Calculated properties

r2SCAN predicts that Bi2 O8 S1 Sb4 in P$\bar{1}$ (remark: doubtful: the cell and its end members may not have kept one structure) has an energy of mixing from Bi6O8S and Sb6O8S in the R-3 structure of -12.99 meV/atom.